First-principles data

* homoepitaxial Rh adatom layer on Rh(111), 1.01 nm² cell: rev-vdW-DF2 (remark: not checked against measurements) adlayer formation energy per adsorbate at 1.0/nm², with bulk Rh as the reference state 1.55 eV, adlayer formation energy per adsorbate at 15.9/nm², with bulk Rh as the reference state -0.01 eV
* diplatinum silicide (101) surface (I4/mmm, #139), 16.4 Å slab, relaxed in the 1×1 cell, cut between atomic planes 1.64 Å apart, with Pt outermost on both sides, for the Si atom 0.52 Å below the outermost atom: DFT (r2SCAN) atomic displacement along the outward surface normal from the bulk-truncated position 0.05 angstrom, lateral atomic relaxation from the bulk-truncated position 0.25 angstrom, Bader charge 1.56 e, d_min(Si-Pt) 2.37 angstrom
* a-InGaZnO4, surface OH number density = 6.9 per nm², etch step *Ga + *OH + HF(g) + HF(g) → *Ga-F + HF(g) + H2O(g) (HF turning OH into H2O, with a second HF as the proton's relay, with its F going to Ga), 1.16 nm² cell: r2SCAN+rVV10 (remark: not checked against measurements; a barrierless path may exist; a higher saddle may lie on the way; one patch of a glass that a learned potential made; the product is barely a minimum; the saddle covers only a later part of the step; the saddle covers only part of the step; the surface is metastable, as it has a lower form) reverse activation energy from the adsorbed products 0.01 eV
* non-polar orthorhombic (Pbcn) HfO2 with Gd on 6.25% of the cation sites and Nb on 6.25% of the cation sites, stress-free, one quasi-random Hf28Gd2Nb2O64 cell: r2SCAN+rVV10 ECN of Gd 5.8, mean bond distance of Gd to its bonded neighbours 2.257 angstrom, ECN of Hf 5.8, mean bond distance of Hf to its bonded neighbours 2.080 angstrom, ECN of Nb 5.5, mean bond distance of Nb to its bonded neighbours 1.982 angstrom